DFT results

a search for surface states (r²SCAN) predicts that monoclinic strontium orthosilicate (face: (1 0 -1)) has a theoretical part of the energy gap E_g taken up by surface states of 1.35 eV, a theoretical intrusion of filled surface bands into the bulk gap of 0.18 eV and a theoretical in-gap extent of unoccupied surface states below the bulk CBM of 1.17 eV.

DFT (r2SCAN) predicts that Co2Pt3 [R-3m] has a magnetization M of 0.00 μ_B/atom.